Calculated properties

r²SCAN+rVV10 predicts that the etch step (*Ge)2GeCl2 + Cl(g) → (*Ge)GeCl3 + *Ge• (Cl• breaking the Ge-Ge back bond; once the site has reacted with 1 HCl) on Ge(111) with one H bonded to every outermost Ge atom (in-plane supercell area: 1.25 nm2) (remark: its electronic state is in doubt) has an equilibrium length of the newly formed Ge-Cl bond in the optimized product structure of 2.20 Å.